r2SCAN run on Au interstitial in a-HfO2, in the +2 charge state, mean over the most stable site of each cell (remark: this method missed its lab check; a learned potential made the glass) finished: d_NN of Au = 1.99 angstrom
r2SCAN run on Au interstitial in a-Si2N2O, in the 0 charge state, mean over the most stable site of each cell (remark: this method missed its lab check; a learned potential made the glass; charge or spin leaves the guest in some cells) finished: d_NN of Au = 2.19 angstrom
r2SCAN run on an extra Au atom in amorphous SiO2, charge +2, mean over cells' lowest sites (remark: this method missed its lab check; a learned potential made the glass) finished: d_NN of Au = 2.05 angstrom